First-principles data

Formula & Space group & System & Method & Remark & Result \\
\hline
2H-MoS2 & - & vanadium substituting for Mo & r²SCAN+rVV10 with HSE06 band edges & a further charge may be stable; this method missed its lab check & upper limit of the stable charge-state range 0.00 e; lowest stable charge state -1 e \\
LiNbO3-type LiTaO3 & - & Cl in an interstitial position (Cl_i) & HSE06 hybrid DFT & a lower state may be missing; a further charge may be stable; this method missed its lab check & upper limit of the stable charge-state range 5 e; lowest stable charge state -1 e \\
N substitutional at the W site of freestanding single-layer WSi2N4 & - & - & HSE06 hybrid DFT & a charge is only barely stable & largest stable q (signed) 1 e; most negative stable charge state -2 e \\
cubic SrTiO3 & Pm-3m & La on Ti's site & DD-RSH-CAM & this method missed its lab check & upper limit of the stable charge-state range 1 e; lowest stable charge state -1 e \\
yttrium aluminum garnet (Y3Al5O12) & - & Sn substituting for Y (Sn_Y) & DD-RSH-CAM & this method missed its lab check & upper limit of the stable charge-state range 1 e; lowest stable charge state -1 e \\
1T-HfS2 & - & O in an interstitial position (O_i) & DD-RSH-CAM & a further charge may be stable; a lower state may be missing; this method missed its lab check & upper limit of the stable charge-state range 0.00 e; lowest stable charge state -2 e \\
hexagonal La2O3 & P-3m1, trigonal & C substituting for La (C_La) & DD-RSH-CAM & a further charge may be stable; this method missed its lab check & upper limit of the stable charge-state range 1 e; lowest stable charge state -1 e \\
h-BN & - & Ga substituting for B (Ga_B) & DD-RSH-CAM & - & upper limit of the stable charge-state range 1 e; lowest stable charge state -2 e \\
ZrO2 & Pca21 & Bi on Zr's site & DD-RSH-CAM & this method missed its lab check & upper limit of the stable charge-state range 1 e; lowest stable charge state -1 e \\
α-Al2O3 & R-3c, rhombohedral & Mn substituting for Al (Mn_Al) & r²SCAN with HSE06 band edges & a further charge may be stable; this method missed its lab check & upper limit of the stable charge-state range 1 e; lowest stable charge state -1 e \\
Ge4Se3S & P-1, triclinic & B substituting for Ge (B_Ge), ordered-alloy cell, site 2i, Se coordination number 3, mean interatomic distance to these Se atoms 2.55 Å & HSE06 hybrid DFT & not checked against measurements & upper limit of the stable charge-state range 1 e; lowest stable charge state -1 e \\
GaAs & - & Mo substituting for Ga (Mo_Ga) & r²SCAN with HSE06 band edges & - & upper limit of the stable charge-state range 1 e; lowest stable charge state -1 e \\
In4AsP3 & P-43m & interstitial Al, an ordered alloy & HSE06 hybrid DFT & a further charge may be stable; a lower state may be missing; this method missed its lab check & upper limit of the stable charge-state range 3 e; lowest stable charge state 0.00 e \\
4H-SiC & P63mc, hexagonal & Ru substituting for Si (Ru_Si), 2b site, CN = 4 (C), d_avg = 1.89 Å & r²SCAN with HSE06 band edges & a charge may not be stable & upper limit of the stable charge-state range 2 e \\
ZnInGaO4 & R3m, rhombohedral & Ba substituting for In (Ba_In) & r²SCAN with HSE06 band edges & a further charge may be stable; this method missed its lab check & upper limit of the stable charge-state range 0.00 e; lowest stable charge state -1 e \\
monoclinic As2Se3 & P21/c & Mg on As's site, on the 4e site with 3 Se neighbours at a mean 2.42 Å & DD-RSH-CAM & a charge may not be stable; this method missed its lab check & upper limit of the stable charge-state range 3 e \\